First-principles data

- Ir [Fm-3m], randomly placed Ta atoms on Ir sites, 5.8 per 100 lattice sites, atoms at rest, averaged over directions: LDA + Kubo-Greenwood on PBEsol geometries (remark: spin-orbit coupling, which is left out, would probably raise it) residual electrical resistivity 17.1 μΩ cm, specific residual resistivity of the defects ρ$_0$/c 3.0 μΩ cm per % of sites
- calcium monosilicide [Cmcm, #63], anti-site disordering, direction-averaged, atomic motion neglected, long-range order 0.75, ordered limit 1, random limit 0: LDA + Kubo-Greenwood on PBEsol geometries (remark: not checked against measurements; the true value may be far higher, owing to localization; the host has few or slow carriers, so it may be off severalfold; the lattice partly rebuilt itself on relaxing; a cell changed shape, which a film might not allow) residual electrical resistivity 535 μΩ cm
- a-Mo$_{48}$N$_{12}$O$_{40}$, simulated melt quench, clamped nuclei: PBEsol + Kubo-Greenwood (remark: the same calculation in r2SCAN missed its lab check on glasses; the true value may be far higher, owing to localization; a learned potential made the glass) ρ$_0$ 343 μΩ cm
- scandium trialuminide [Pm$\bar{3}$m, #221], randomly distributed substitutional Zr on Sc sites, 12.0 defects per 100 lattice sites, i.e. 48% of the Sc sublattice, static lattice, directionally averaged: r²SCAN + Kubo-Greenwood on PBEsol geometries (remark: the extrapolation to zero broadening is over 20% unsure) residual electrical resistivity 10.6 μΩ cm, specific residual resistivity of the defects ρ$_0$/c 0.88 μΩ cm per % of sites
- amorphous Ti60Si15O25, melt-quenched, atoms at rest: PBEsol + Kubo-Greenwood (remark: the same calculation in r2SCAN missed its lab check on glasses; a learned potential made the glass) ρ$_0$ 234 μΩ cm
- tungsten [Im$\bar{3}$m, #229], randomly distributed substitutional S on W sites, 3.0 defects per 100 lattice sites, static lattice, directionally averaged: LDA + Kubo-Greenwood on PBEsol geometries (remark: spin-orbit coupling, which is left out, would probably raise it) residual electrical resistivity 33.6 μΩ cm, specific residual resistivity of the defects ρ$_0$/c 11 μΩ cm per % of sites
- amorphous Ta60Al15N25, melt-quenched, atoms at rest: PBEsol + Kubo-Greenwood (remark: the same calculation in r2SCAN missed its lab check on glasses; a learned potential made the glass) ρ$_0$ 201 μΩ cm
- copper dialuminide [I4/mcm, #140], randomly distributed substitutional Mo on Al sites, 6.2 defects per 100 lattice sites, i.e. 9% of the Al sublattice, static lattice, directionally averaged: r²SCAN + Kubo-Greenwood on PBEsol geometries residual electrical resistivity 95.7 μΩ cm, specific residual resistivity of the defects ρ$_0$/c 15 μΩ cm per % of sites
- a-Mo$_{54}$N$_{36}$O$_{10}$, simulated melt quench, clamped nuclei: PBEsol + Kubo-Greenwood (remark: the same calculation in r2SCAN missed its lab check on glasses; not fully relaxed; a learned potential made the glass) ρ$_0$ 216 μΩ cm
- cobalt disilicide [Fm$\bar{3}$m, #225], randomly distributed substitutional Zn on Co sites, 2.9 defects per 100 lattice sites, i.e. 9% of the Co sublattice, static lattice, directionally averaged: LDA + Kubo-Greenwood on PBEsol geometries (remark: the extrapolation to zero broadening is over 20% unsure) residual electrical resistivity 7.8 μΩ cm, specific residual resistivity of the defects ρ$_0$/c 2.7 μΩ cm per % of sites
- amorphous Mo54Si36N10, melt-quenched, atoms at rest: PBEsol + Kubo-Greenwood (remark: the same calculation in r2SCAN missed its lab check on glasses; quenched so fast that a real film may be bonded otherwise; a learned potential made the glass) ρ$_0$ 176 μΩ cm
- a-Ti$_{30}$Al$_{45}$C$_{25}$, simulated melt quench, clamped nuclei: PBEsol + Kubo-Greenwood (remark: the same calculation in r2SCAN missed its lab check on glasses; some light atoms bonded to each other; a learned potential made the glass) ρ$_0$ 179 μΩ cm